When an O vacancy with added S near the interface of amorphous Al2O3 on β-Ga2O3(-201) (1.1 Å into the amorphous Al2O3 from interface 1) is calculated with DFT (r2SCAN) (remark: one site in one model; a metastable level in HSE06; the passivant doesn't stay bonded at the defect; includes a wider rearrangement of the stack; the same calculation in HSE06 missed its lab check), the ε(+4/+3) − E_VBM(β-Ga2O3) is 1.59 eV.